Computed values

crystal & theory & remark & log10 of the forward rate constant in s⁻¹ (200 °C) & log10 of the forward rate constant in s⁻¹ (300 °C) & log10 of the forward rate constant in s⁻¹ (400 °C) & log10 of the backward rate constant in s⁻¹ (300 °C, per site at unit coverages) \\
\hline
CH$_{3}$C(CH$_{2}$)C(CH$_{2}$)(CH$_{3}$)O* → CH$_{3}$C(CH$_{2}$)(O)C(CH$_{2}$)CH$_{2}$* + H* on Ru(10-11) & harmonic transition-state theory on optB88-vdW//rev-vdW-DF2 & the same calculation in rev-vdW-DF2 missed its lab check on barriers & 9.8 & 10.4 & 10.8 & 6.3 \\